Q: What does RPBE//r2SCAN+rVV10 give for the reaction Si2Cl6(g) → Si2Cl5* + Cl* (dissociative adsorption) at the two atoms of one dimer (bare Si and bare Si) on Si(001) 2x1 (rest of the surface covered with H) (lateral cell size 2.36 nm²) (remark: not checked against measurements)?
A: The initial-state adsorption energy ΔE_ads (negative if energetically favourable) is 0.51 eV and the final-state energy referenced to the separated reactants is -1.37 eV.

Task: estimate the rev-vdW-DF2//r2SCAN+rVV10 result for the reaction O-H* + Mo(NMe2)4 → O-Mo(NMe2)3* + HNMe2 (first ligand exchange) on α-cristobalite SiO2(101) with single silanols (one OH per surface Si) at 4.9 per nm² (lateral cell area of 1.63 nm²) (remark: not checked against measurements).
Answer: binding energy before reaction (negative if bound) -0.85 eV and reaction energy ΔE, separated reactants → separated products, at the most favorable site found -0.96 eV

Q: What does ωB97M-V//r2SCAN+rVV10 with a CCSD(T) cluster correction give for the etch step (*Ge)(*Si)SiF2 + HF(g) → (*Si)SiF3 + *GeH (HF breaking the Si-Ge back bond; once the site has reacted with 1 HF) on Si0.5Ge0.5(100)-(2×1) with its dimer atoms each bearing one H (site with one Si initially bonded to two F (1.60, 1.60 Å), one Si (2.35 Å) and one Ge (2.38 Å), cell area 1.22 nm²) (remark: not checked against measurements; one random arrangement of the alloy)?
A: The initial-state adsorption energy E_ads (negative values indicate binding) is -0.14 eV and the energy of reaction, separated reactants to product is -1.09 eV.

Task: estimate the ωB97M-V//r2SCAN+rVV10 with a CCSD(T) cluster correction result for the reaction N-H* + SiMe3(NMe2) → N-SiMe3* + HNMe2 (first ligand exchange) on β-Si3N4(10-10), surface coverage 4.5 NH2 nm⁻² and 4.5 NH nm⁻² (lateral cell area of 1.32 nm²) (remark: not checked against measurements).
Answer: binding energy before reaction (negative if bound) -0.79 eV, reaction energy after desorption of the gaseous product, relative to the separated reactants -0.13 eV, ΔE_rxn from the separated reactants to the adsorbed products, prior to desorption -0.61 eV and E_des (product) 0.48 eV

Task: estimate the RPBE//r2SCAN+rVV10 result for the reaction Al(CH3)3(g) → Al(CH3)2* + CH3* (dissociative adsorption; Al(CH3)2 goes to the C atom and CH3 to the Si atom) at an atom of a step's edge and the lower terrace's nearest (bare C and bare Si) on otherwise H-covered 4H-SiC(0001) with bilayer steps (2.62 nm² cell) (remark: not checked against measurements).
Answer: binding energy before reaction (negative if bound) 0.21 eV and product energy referenced to the separated reactants -2.23 eV

Task: estimate the rev-vdW-DF2//r2SCAN+rVV10 result for the reaction SiH4(g) → SiH3* + H* (dissociative adsorption) at two bonded surface atoms (bare Ge and bare Ge) on otherwise H-covered Ge(110) (1.36 nm² cell) (remark: not checked against measurements).
Answer: binding energy before reaction (negative if bound) -0.25 eV and product energy referenced to the separated reactants -1.20 eV